Task: estimate the B2GP-PLYP-D3(BJ)//ωB97X-D3(BJ) result for the gas-phase electron-impact dissociative ionization e + WOBr2 → WBr2⁺ + O + 2e (remark: not checked against measurements; a ground state's spin is unsure).
Answer: thermochemical threshold energy at 0 K 15.66 eV

Q: What does PBEsol (partly with r2SCAN force constants) + T-matrix and Boltzmann transport give for interstitial N in MgO (space group Fm-3m) (charge -1, no free-carrier scattering, 1e20 defects/cm³) (remark: the same calculation in r2SCAN missed its lab check on dopants that give free carriers; the defect's scattering is probably a little low; rough, as an atom is too loosely held to be harmonic)?
A: The reduction of the lattice thermal conductivity at 300 K is 40 % and the added thermal resistivity at 300 K is 12 m K/kW.

Task: estimate the rev-vdW-DF2 result for the reaction RuO(dmbd)* → RuO* + dmbd* on Ru(0001) (dmbd: 2,3-dimethylbutadiene) (remark: the barrier may be too low, as DFT didn't follow the whole path; DFT didn't follow the whole path; an earlier saddle may be higher).
Answer: Ru-C distance in the transition state (breaking bond) 2.82 Å, magnitude of the transition state's imaginary frequency (rigid slab) 119 cm-1, net Bader charge on the adsorbate in the transition state -0.98 e and zero-point correction to the forward barrier -0.13 eV

Task: estimate the PBE0-D3(BJ) result for the gas-phase reaction BaI2 → BaI + I (remark: not checked against measurements).
Answer: bond dissociation enthalpy at 298 K 357.8 kJ/mol and reaction entropy at 298 K and 1 bar 108 J/(mol K)

Task: estimate the r2SCAN+rVV10 result for layered hexagonal GaN alloyed with Lu (8.33% of the cation sublattice), flat layers imposed (pinned to the wurtzite polymorph's (0001) surface mesh, biaxial in-plane strain of -2%, cation disorder from a single Ga$_{44}$Lu$_{4}$N$_{48}$ SQS).
Answer: volume per cation site 24.11 Å³, c/a ratio 1.770 and mean in-plane stress (positive if tensile) -18.9 GPa

Task: estimate the r2SCAN+rVV10 result for Zn and Ti co-doped wurtzite AlN (8.33% and 8.33% of cation sites, respectively) ((0001) film, +1% biaxial strain, one Al$_{40}$Zn$_{4}$Ti$_{4}$N$_{48}$ SQS, single-domain) (remark: this method missed its lab check).
Answer: piezoelectric constant d33,f of a clamped film (along its normal) 6.53 pm/V

Q: What does optB88-vdW//rev-vdW-DF2 give for the reaction cyclo[CH2CH2CH2CHCH]* → cyclo[CH2CH2CHCHCH]* + H* on Mo(110) (remark: not checked against measurements)?
A: The reaction energy (each species adsorbed separately) is -0.24 eV.

Task: estimate the r²SCAN result for Ti at the Σ5 (001) twist grain boundary in fcc Rh (one solute atom per 0.72 nm²) (remark: not checked against measurements).
Answer: free-surface segregation energy from a substitutional site in bulk Rh (negative if bound) (solute at its most stable site on either fracture surface) -0.36 eV